First-principles data

Task: estimate the PBEsol result for InC (P63mc, hexagonal).
Answer: lowest Γ-point phonon frequency excluding acoustic modes (imaginary reported as negative) 76.68 1/cm

Task: estimate the MACE-MPA-0 (machine-learned potential) result for Mo2AlAgO8 (P2, monoclinic).
Answer: lowest Γ-point phonon frequency excluding acoustic modes (imaginary reported as negative) -45.29 1/cm